DFT results

Formula & Symmetry & Case & Theory & Remark & Result \\
\hline
VGe2 (vanadium digermanide) & I4/mmm & - & HSE06 & - & DOS near E_F (about ±0.2 eV) 0.327 states/eV per atom; mean Fermi speed 6.345 10⁵ m/s \\
RuPdNi2Ge2 & P4mm & - & r²SCAN & - & DOS near E_F (about ±0.2 eV) 0.681 states/eV per atom; directionally averaged bare plasma frequency 2.532 eV; ħω_p,ab 2.452 eV; Drude plasma energy ħω_p along the c axis 2.684 eV; orientationally averaged ρλ figure of merit 20.98 10⁻¹⁶ Ω m²; product of resistivity and electron mean free path in the ab plane 21.70 10⁻¹⁶ Ω m² \\
Ti4GaC2Se & P-6m2 & - & HSE06 & - & DOS near E_F (about ±0.2 eV) 0.190 states/eV per atom \\
TaTiC & Pmmn & on the lattice of ZrTiC & r2SCAN+rVV10 & - & DOS near E_F (about ±0.2 eV) 0.581 states/eV per atom \\
HfAg2Au & I4/mmm & on the lattice of TiAg2Au & optB88-vdW & - & DOS near E_F (about ±0.2 eV) 0.509 states/eV per atom; mean Fermi speed 4.637 10⁵ m/s \\
TaGe & P-6m2 & - & vdW-DF & - & DOS near E_F (about ±0.2 eV) 0.474 states/eV per atom; mean Fermi speed 5.849 10⁵ m/s \\
Rh4NiAu & P4/mmm & - & PBEsol & - & DOS near E_F (about ±0.2 eV) 1.654 states/eV per atom \\
MnCoIrSn & Pmmm & - & PBEsol+SOC & - & DOS near E_F (about ±0.2 eV) 0.673 states/eV per atom; highest spin magnetic moment among all atomic sites 3.362 μ_B; maximum absolute local orbital moment 0.066 μ_B \\
cubic zirconium(III) nitride & - & +2.4% uniaxial strain along [001], other dimensions held & HSE06 & - & DOS near E_F (about ±0.2 eV) 0.287 states/eV per atom; mean Fermi speed 11.59 10⁵ m/s; strain energy 11.86 meV per atom; uniaxial normal stress (compression negative) 12.26 GPa \\
Mo2N (dimolybdenum nitride) & P6_3/mmc & - & revTPSS & - & DOS near E_F (about ±0.2 eV) 0.803 states/eV per atom \\
Mn2OsSi & Pmmm & +2.4% biaxial strain in the (100) plane, other dimensions held & LDA & doubtful & DOS near E_F (about ±0.2 eV) 0.639 states/eV per atom; mean Fermi speed 2.407 10⁵ m/s; spin polarisation near the Fermi level 74.10 %; highest spin magnetic moment among all atomic sites 2.572 μ_B \\
HfTiMnNi & P4mm & - & vdW-DF-cx & - & DOS near E_F (about ±0.2 eV) 0.751 states/eV per atom; mean Fermi speed 3.273 10⁵ m/s \\
NbPd2 & Immm & - & r²SCAN & - & DOS near E_F (about ±0.2 eV) 0.589 states/eV per atom; mean Fermi speed 5.713 10⁵ m/s \\
NiAl2 & Fm-3m & - & SOGGA & - & DOS near E_F (about ±0.2 eV) 0.432 states/eV per atom; mean Fermi speed 8.933 10⁵ m/s \\
RhSn2 & Fm-3m & on the lattice of PtSn2 & r2SCAN+rVV10 & - & DOS near E_F (about ±0.2 eV) 0.394 states/eV per atom; mean Fermi speed 8.474 10⁵ m/s \\
Ti2RhZn & Fm-3m & on the lattice of Sc2RhZn & BLYP & - & DOS near E_F (about ±0.2 eV) 1.417 states/eV per atom; mean Fermi speed 2.017 10⁵ m/s \\
La2Rh3Ge & R-3m & - & HSE06 & - & DOS near E_F (about ±0.2 eV) 0.404 states/eV per atom \\
1T-titanium disulphide & P-3m1 & +1% uniaxial strain along [11-20] & vdW-DF3-opt1 & - & DOS near E_F (about ±0.2 eV) 0.185 states/eV per atom; mean Fermi speed 2.982 10⁵ m/s; strain energy 0.735 meV per atom; uniaxial normal stress (compression negative) 1.311 GPa \\
Sc2MnAuC & P4/mmm & - & PBEsol & not the ground state; doubtful: the cells may be in different spin or electronic states, so their differences needn't come from the stated change & DOS near E_F (about ±0.2 eV) 0.863 states/eV per atom; highest spin magnetic moment among all atomic sites 1.553 μ_B \\
MgCoGe & P4/nmm & +0.75% biaxial strain in the (001) plane & r2SCAN+rVV10 & - & DOS near E_F (about ±0.2 eV) 0.510 states/eV per atom; strain energy 1.191 meV per atom; avg. in-plane stress (+ = tension) 1.505 GPa \\
La2PtSn3 & Imm2 & - & r²SCAN & - & DOS near E_F (about ±0.2 eV) 0.489 states/eV per atom \\
Au2AgPdIn2 & C2 & - & r²SCAN & doubtful: the cells may differ in a second way, such as a distortion that only some of them made, so their differences needn't come from the stated change & DOS near E_F (about ±0.2 eV) 0.270 states/eV per atom; G_H 20.40 GPa; Young's modulus E in the Hill approximation 57.61 GPa \\
ScNi2Si & P6_3/mmc & - & r²SCAN & - & DOS near E_F (about ±0.2 eV) 0.486 states/eV per atom \\
Ni2CuIn & P4/mmm & - & PBEsol & - & DOS near E_F (about ±0.2 eV) 0.337 states/eV per atom; mean Fermi speed 4.445 10⁵ m/s; G_H 70.83 GPa; Young's modulus E in the Hill approximation 185.8 GPa; elastic constant C11 232.4 GPa; elastic constant C12 116.3 GPa \\